AlGa2InAs4 (space group Amm2), uniaxial [100] strain of -1% by r2SCAN-L → energy relative to the unstrained cell 0.643 meV/atom, uniaxial stress, positive in tension -1.044 GPa
AgLiRuSc3 (space group I4/mmm) by HSE → longitudinal speed of sound in a polycrystal 4.890 km/s, transverse speed of sound in a polycrystal 2.667 km/s, elastic Debye temperature 332.0 K
NbInSn (space group Cmcm) by r²SCAN → density 8.690 g/cm³, mean distance to the nearest neighbour 2.880 Å, lattice constant a 3.989 Å, lattice constant b 15.27 Å, lattice constant c 4.096 Å, mean distance from the Nb site to its 12 nearest neighbours 3.134 Å
Pb2Na2S3 (space group C2/m), uniaxial [001] strain of +1.5% by optB88-vdW → calculated band gap 1.15 eV
Mn3CoB2 (space group Fmm2), cell parameters taken from PdMn3B2 by MACE-MPA-0 (machine-learned potential) (remark: without LO-TO splitting) → highest zone-center phonon 422 cm-1
BiIn2Ni4Ti4Sb (space group I-4), biaxially strained by -1.5% in the (001) plane, cell otherwise fixed by r2SCAN+SOC → energy relative to the unstrained cell 7.907 meV/atom, mean in-plane stress, positive in tension -5.024 GPa
LiYNa2I5Br (space group P1) by r²SCAN (remark: doubtful) → hole mass (harmonic mean over directions) 1.017 m_e
Sn7C (space group Cm) by r²SCAN → density of states within about 0.2 eV of the Fermi level 0.243 states/eV per atom
Ga3ZrHf2 (space group Cmmm) by WC → density of states within about 0.2 eV of the Fermi level 0.645 states/eV per atom
Li3Te2 (space group P4mm) by optB88-vdW → calculated band gap 0.00 eV
Ba4SeS5 (space group Cm) by r²SCAN → lowest optical phonon at the zone centre (negative if imaginary) 44.61 cm⁻¹, mean electronic relative permittivity 5.521, long-wavelength refractive index (mean over directions) 2.350
HgCd2MgS4 (space group Pm), uniaxial [001] strain of +2.4% by DFT-LDA → energy relative to the unstrained cell 2.039 meV/atom, uniaxial stress, positive in tension 1.181 GPa